Computed values

DFT-PBE gives ordered Ge1.5Si1.5N4 (P-6) an E_f of -0.52 eV atom⁻¹. DFT-PBEsol predicts that Ni3SeO6 (R3) has an E_f of -0.74 eV atom⁻¹. revPBE+D3(BJ) gives ordered Ga0.6Al0.4Sb (R3m) (remark: doubtful: the cell isn't fully relaxed) an E_f of -0.08 eV atom⁻¹. DFT-PBEsol predicts that Ga3PAs2 (Cc) has an E_f of -0.34 eV atom⁻¹. rev-vdW-DF2 predicts that MoReS2Se2 (P-6m2) has an E_f of -0.56 eV atom⁻¹. MACE-MPA-0 (machine-learned potential) predicts that ordered Mg0.5Zn0.5O (P-4m2) has an E_f of -2.17 eV atom⁻¹. LAK gives Pd2CoNiTi2Si2 (Pm) (remark: doubtful: it includes the strain energy of another functional's geometry) an E_f of -0.18 eV atom⁻¹. MACE-MPA-0 (machine-learned potential) gives Cu2SiO4 (I4_1/amd) (remark: doubtful: it relaxed to a cell whose proportions differ from the given one's by over 8%) an E_f of -1.55 eV atom⁻¹. DFT (r2SCAN) predicts that Li3Ag3I5Br (P3m1) (remark: doubtful: it includes the strain energy of another functional's geometry) has an E_f of -0.95 eV atom⁻¹. DFT (r2SCAN) gives BaS (F-43m) an E_f of -2.14 eV atom⁻¹. As measured, BaS (NaCl type (B1), Fm-3m) has a formation enthalpy of -440 kJ/mol (298 K). revTPSS predicts that Sr2TiNbO6 (P4/mmm) (remark: doubtful: it includes the strain energy of another functional's geometry) has an E_f of -2.97 eV atom⁻¹. PBE+rVV10L gives ordered NiSi0.25Ge0.75 (Cm) (remark: doubtful: it includes the strain energy of another functional's geometry) an E_f of -0.33 eV atom⁻¹. r2SCAN+rVV10 predicts that NbWO5 (I4mm) (remark: doubtful: it includes the strain energy of another functional's geometry) has an E_f of -2.38 eV atom⁻¹. PBE+D3 gives Sb2S3 (C2/m) (remark: doubtful: it includes the strain energy of another functional's geometry) an E_f of -0.29 eV atom⁻¹. When Sb2S3 (Pnma) is measured, the formation enthalpy is -36 kcal/mol (298 K). LAK gives Na2SiMoO6 (R-3) (remark: doubtful: it includes the strain energy of another functional's geometry) an E_f of -2.37 eV atom⁻¹. SevenNet-0 (machine-learned potential) predicts that Fe3PtPdNi (Amm2) has an E_f of -0.05 eV atom⁻¹. DFT (r2SCAN) gives PbZrO3 (P4mm) (remark: doubtful: it includes the strain energy of another functional's geometry) an E_f of -2.78 eV atom⁻¹. PBE+U predicts that LiCoV3O8 (C2/m) has an E_f of -2.16 eV atom⁻¹. DFT-PBE gives VSi (Amm2) an E_f of -0.35 eV atom⁻¹. PET-OMat-S (machine-learned potential) predicts that SnSi3C2Ge2 (P3m1) has an E_f of 0.16 eV atom⁻¹. MACE-MPA-0 (machine-learned potential) predicts that Ag2Cu3AuSn2 (Pm) has an E_f of 0.02 eV atom⁻¹. DFT-PBEsol gives Zn3Sb2S2Cl8 (C2/m) an E_f of -0.83 eV atom⁻¹. DFT-PBEsol gives SmVO3 (Pm-3m) an E_f of -2.95 eV atom⁻¹. PBEsol+D3 predicts that In3GaSe3S (P3m1) (remark: doubtful: it includes the strain energy of another functional's geometry) has an E_f of -0.53 eV atom⁻¹. PBE+D3(BJ) predicts that SbVS4 (P-6m2) (spins ferromagnetic) has an E_f of -0.42 eV atom⁻¹. SCAN gives α-quartz SiO2 (P3221) (remark: doubtful: it includes the strain energy of another functional's geometry) an E_f of -3.09 eV atom⁻¹. Measurements on it find a formation enthalpy of -910.94 kJ/mol (alpha quartz). WC predicts that LaZn2AlAs (P4/nmm) has an E_f of -0.45 eV atom⁻¹. DFT-PBE predicts that LaScO3 (P3m1) has an E_f of -3.31 eV atom⁻¹. MS2 gives SbO2 (Fm-3m) (remark: doubtful: it includes the strain energy of another functional's geometry) an E_f of -1.14 eV atom⁻¹. In the lab, Sb2O4 (phase not stated) shows a formation enthalpy of -907.5 kJ/mol, or -1.568 eV/atom (298 K). DFT-PBEsol predicts that ordered Hf0.75Zr0.25O2 (Pm-3m) has an E_f of -3.56 eV atom⁻¹. DFT-PBE predicts that Nd3Ni2Al2Ge (Cmcm) has an E_f of -0.58 eV atom⁻¹. PET-OMat-S (machine-learned potential) predicts that FeCuSi4 (R-3m) has an E_f of -0.12 eV atom⁻¹.